{"compound": "Sc3GaAl2N6", "space_group": "P3m1", "system": "O substituting for N (site 6 of 6), 1 in 18", "method": "r2SCAN", "substitution energy [eV]": -0.9}